Computed values

Crystal, Space group, Theory, Shortest distance from Se to its first shell of neighbours [Å], Longest distance from Se to its first shell of neighbours [Å]
monoclinic MoSe₄Ta, "P2/m, monoclinic", rev-vdW-DF2, 2.564, 2.593
monoclinic MoSeTe, "Pm, monoclinic", rev-vdW-DF2, 2.538, 2.562
monoclinic Mo₂S₇SeW₂, "Pm, monoclinic", PBE+D3(BJ), 2.518, 2.524
Sn4S5Se3, Cm, PBEsol, 2.685, 2.697
monoclinic GeS₂Se₂Sn, "Pm, monoclinic", PBE+D3(BJ), 2.561, 2.677
monoclinic SSeZr, "C2/m, monoclinic", PBE+D3(BJ), 2.677, 2.698
monoclinic Ge₅Se₇Sn₃Te, "Pm, monoclinic", rev-vdW-DF2, 2.554, 2.824
monoclinic ordered SnS₀.₅Se₁.₅, "C2/m, monoclinic", PBE+D3(BJ), 2.714, 2.731
monoclinic Bi₂Ge₂SeTe₄, "Cm, monoclinic", PBEsol, 2.829, 3.025
PtPdSe4, P21/c, rev-vdW-DF2, 2.440, 2.478
HfSnS2Se2, Pm, PBE+D3(BJ), 2.682, 2.729
Sn4S2TeSe, Pm, PBEsol, 2.779, 2.800